## InGa3Al2P6 (P-4m2), neutral Al vacancy, 24-atom cell
PBEsol results
mean outward displacement of first-shell atoms from the defect site: -0.060 Å
largest host-atom relaxation distance: 0.186 Å

## zinc-blende indium monoantimonide, neutral In vacancy defect (Vac_In), 32-atom cell
PBEsol results
mean outward displacement of first-shell atoms from the defect site: -0.501 Å
largest host-atom relaxation distance: 0.501 Å

## Sn3GeSi2 (P3m1), neutral Sn vacancy defect (Vac_Sn) (next to 3 Ge and 1 Sn), 24-atom cell
PBE results
mean outward displacement of first-shell atoms from the defect site: -0.223 Å
largest host-atom relaxation distance: 0.407 Å

## Ti2InC MAX phase, neutral Ti-on-In antisite (Ti_In), 32-atom cell
PBE results
mean outward displacement of first-shell atoms from the defect site: -0.010 Å
largest host-atom relaxation distance: 0.024 Å

## ZnTe (zinc telluride) (P63mc), neutral Te vacancy defect (Vac_Te) (site 2 of 2), 32-atom cell
PBEsol results
mean outward displacement of first-shell atoms from the defect site: -0.087 Å
largest host-atom relaxation distance: 1.202 Å

## MgCd2ZnS4 (P3m1), neutral Zn vacancy defect (Vac_Zn), under +0.5% of biaxial strain in the (0001) plane, 32-atom cell
PBEsol results
mean outward displacement of first-shell atoms from the defect site: 0.074 Å
largest host-atom relaxation distance: 0.299 Å

## MgCdZn2O4 (P3m1), neutral Zn vacancy defect (Vac_Zn) (site 1 of 2), 32-atom cell
PBEsol results
mean outward displacement of first-shell atoms from the defect site: 0.172 Å
largest host-atom relaxation distance: 0.178 Å

## TaNbC2 (R-3m), neutral Nb vacancy, 28-atom cell
r²SCAN results
mean outward displacement of first-shell atoms from the defect site: 0.038 Å
largest host-atom relaxation distance: 0.114 Å

## TaNbMo2Al12 (Pmmm), neutral Al-on-Mo antisite (Al_Mo), 32-atom cell
r²SCAN results
mean outward displacement of first-shell atoms from the defect site: 0.005 Å
largest host-atom relaxation distance: 0.093 Å

## TiGeO4 (P-421m), neutral Ge vacancy defect (Vac_Ge), 24-atom cell
r²SCAN results
mean outward displacement of first-shell atoms from the defect site: 0.168 Å
largest host-atom relaxation distance: 0.567 Å

## Zn2SnGeO6 (R3), neutral Sn-on-Ge antisite, 40-atom cell
PBE results
mean outward displacement of first-shell atoms from the defect site: 0.115 Å
largest host-atom relaxation distance: 0.136 Å

## PtNiAl3 (Cm), neutral Pt vacancy defect (Vac_Pt), under -0.5% of biaxial strain in the (11-20) plane, 30-atom cell
PBEsol results
mean outward displacement of first-shell atoms from the defect site: -0.043 Å
largest host-atom relaxation distance: 0.126 Å

## ScZnInO4 (Imma), neutral In vacancy defect (Vac_In), 28-atom cell
PBE results
mean outward displacement of first-shell atoms from the defect site: 0.180 Å
largest host-atom relaxation distance: 0.197 Å

## InAlPSb (P-4m2), neutral P-on-Sb antisite (P_Sb), 32-atom cell
PBEsol results
mean outward displacement of first-shell atoms from the defect site: -0.195 Å
largest host-atom relaxation distance: 0.204 Å

## Na14Mn2O9 (P-3), neutral O vacancy defect (Vac_O) (site 2 of 3), 25-atom cell
r²SCAN results
remark: doubtful: the result may have an error that comes from the set-up or the analysis
mean outward displacement of first-shell atoms from the defect site: -0.023 Å

## Sr4SiIBr3 (P-43m), neutral Br-on-Si antisite, 36-atom cell
LDA results
mean outward displacement of first-shell atoms from the defect site: 0.138 Å
largest host-atom relaxation distance: 0.536 Å

## GaAl3PAs3 (R3m), neutral As vacancy (site 2 of 3), 32-atom cell
PBE results
mean outward displacement of first-shell atoms from the defect site: -0.178 Å
largest host-atom relaxation distance: 0.363 Å

## zircon-type hafnium(IV) silicate, neutral Hf vacancy defect (Vac_Hf), 36-atom cell
PBE results
mean outward displacement of first-shell atoms from the defect site: 0.144 Å
largest host-atom relaxation distance: 0.186 Å

## W3MoSe8 (Pmm2), neutral Se vacancy defect (Vac_Se) (site 4 of 4), 24-atom cell
rev-vdW-DF2 results
mean outward displacement of first-shell atoms from the defect site: -0.081 Å
largest host-atom relaxation distance: 0.100 Å

## La3LuO6 (Cm), neutral O vacancy defect (Vac_O) (site 5 of 6), 30-atom cell
LDA results
mean outward displacement of first-shell atoms from the defect site: 0.012 Å
largest host-atom relaxation distance: 0.158 Å

## InGa2AlO6 (R3), neutral Al vacancy, 40-atom cell
PBE results
mean outward displacement of first-shell atoms from the defect site: 0.214 Å
largest host-atom relaxation distance: 0.249 Å

## Ta3B4 (Immm), neutral B vacancy (3-fold site), 35-atom cell
r²SCAN results
mean outward displacement of first-shell atoms from the defect site: 0.009 Å
largest host-atom relaxation distance: 0.035 Å

## Hf3NbN4 (Pm-3m), neutral N vacancy defect (Vac_N) (next to 4 Hf and 2 Nb), 32-atom cell
PBE results
mean outward displacement of first-shell atoms from the defect site: -0.032 Å
largest host-atom relaxation distance: 0.092 Å

## Ba4Nb2O9 (P63/m), neutral Ba vacancy defect (Vac_Ba) (site 3 of 3), 30-atom cell
PBEsol results
mean outward displacement of first-shell atoms from the defect site: -0.066 Å
largest host-atom relaxation distance: 1.247 Å